First-principles data

| Crystal | Symmetry | System | Method | Result | observed |
|---|---|---|---|---|---|
| Hf4Sc2RbB10O2 | #187 | - | r2SCAN meta-GGA | ΔH_f -1.4 eV atom⁻¹ | - |
| Ga2Al5IrO12 | P-1 | (100) surface | the study of adsorption in HSE06+D4 (starting from r2SCAN's structures) | ΔE_H* (HSE06+D4) 1.96 eV | - |
| Al2Co3Ge4 | #164 | - | r2SCAN meta-GGA | net spin moment 0.0 μ_B/atom | - |
| MgAgAsS3 | #198 | P_{S} | the study of a defect (r2SCAN, along one configuration coordinate) | acceptor-related photoluminescence bandwidth (room temperature) 0.35 eV; HR factor of the defect 20.6 | - |
| ZnHg3Se4 | #121 | (101) facet | r2SCAN+rVV10 | surface energy 0.4 J m-2 | - |
| Sr2ZrSnO6 | P21/c | interstitial Cu | r2SCAN, against HSE06's band edges | E_C − E_D 1.19 eV; acceptor energy level E_A measured from the top of the valence band 4.74 eV; deepest defect level measured from the nearest band edge 2.34 eV | - |
| Al2BaTe4 | #10 | - | r2SCAN+rVV10 | K_0 27 GPa | - |
| NbTi3C3N | #221 | dilute Cu impurity | r2SCAN meta-GGA | dilute heat of solution of Cu 2.74 eV; heat of solution of copper at its solubility limit 2.74 eV; Cu solute misfit volume ΔV 9.7 Å^3; change in heat of solution ΔH_sol on going from the elemental reference to saturation 0.00 eV | - |
| Zr8O3N2 | #12 | (22-1) facet | r2SCAN meta-GGA | work function 3.5 eV | - |
| Hf2ScMnN4 | #123 | - | r2SCAN meta-GGA | largest site-resolved magnetic moment 3.82 μ_B; magnetic polarization J 0.56 T; abs(P(E_F)) 18 %; energy of the lowest non-ferromagnetic order relative to the ferromagnetic state 44 meV per magnetic atom | - |
| Cd3HgTe4 | #215 | - | evGW0 | calculated bandgap 1.3 eV | Cd0.75Hg0.25Te (alloy, F-43m): optical gap = 1.15 eV (film, electrodeposited as x = 0.72, annealed at 300 C with Hg loss, optical absorption) |
| In3Ni | #139 | - | r2SCAN meta-GGA | ΔH_f -0.1 eV atom⁻¹ | - |
| H2BrI | #31 | - | HSE06 hybrid DFT | calculated bandgap 4.8 eV | - |
| BeZn3Se4 | #121 | - | HSE06 hybrid DFT | calculated minimum direct band gap 3.03 eV; bandgap calculated with spin–orbit coupling (SOC) 2.89 eV | - |
| VTa2O6 | #136 | - | r2SCAN+U | ΔH_f -3.0 eV atom⁻¹ | - |
| NiPt3Zn4 | I4/mmm | - | r2SCAN meta-GGA | G 70 GPa; modulus of elasticity 188 GPa | - |
| TaMgF7 | #74 | - | r2SCAN+rVV10 | theoretical density 4.19 g/cm^3; energy above the convex hull of competing phases 52 meV/atom; atomization energy per atom 5.41 eV atom⁻¹ | - |
| TiHfN2 | #194 | - | r2SCAN meta-GGA | G 180 GPa; modulus of elasticity 443 GPa | - |
| Ga3BO6 | Pnma | (011) surface | r2SCAN+rVV10 | surface energy 1.7 J m-2 | - |
| Al3Cd2Ag4 | #38 | (010) facet | r2SCAN meta-GGA | surface energy 0.7 J m-2 | - |
| Si5O(PO4)6 (silicon oxide phosphate) | #148 | (2-1-16) facet | r2SCAN+rVV10 | ionisation energy 8.2 eV | - |
| KInGe4Se6S4 | C2 | - | r2SCAN+rVV10 | ΔH_f -0.5 eV atom⁻¹ | - |
| HfK2O3 | #63 | He_{i} | r2SCAN meta-GGA | M_tot(host cell + one He atom) − M_tot(host cell) 0.00 μ_B | - |
| Tl4In3AlS8 | P4/nbm | - | r2SCAN+rVV10 | theoretical density 6.04 g/cm^3; energy above the convex hull of competing phases 35 meV/atom; atomization energy per atom 3.62 eV atom⁻¹ | - |